First-principles data

a free-standing (011) film of 8 cation layers cut from polar orthorhombic (Pca21) HfO2, polar axis c, with 3 × (O replaced by 2 F) on each face per 37 Å² cell
functional: LDA on r2SCAN+rVV10 geometries
remark: not checked against measurements
bulk energy difference ΔE, parent phase minus monoclinic (P21/c) phase: 48.6 meV per cation
vacuum-level shift on going from the negatively to the positively polarised face: -1.04 eV

isolated slab with 3 metal-atom layers built from bulk non-polar Pbcn ZrO2 in the (011) orientation, Miller indices referred to a 5.0 × 5.6 × 5.2 Å cell, clean surface
functional: LDA on r2SCAN+rVV10 geometries
remark: not checked against measurements
bulk energy difference ΔE, parent phase minus monoclinic (P21/c) phase: 198.1 meV per cation

isolated slab with 8 metal-atom layers built from bulk ferroelectric Pca21 Hf0.5Zr0.5O2 in the (011) orientation, polar direction c, Hf/Zr/Hf/Zr plane sequence, each surface loses 3 O and gains as many NH per 37 Å² cell
functional: PBEsol on r2SCAN+rVV10 geometries
remark: not checked against measurements
bulk energy difference ΔE, parent phase minus monoclinic (P21/c) phase: 55.2 meV per cation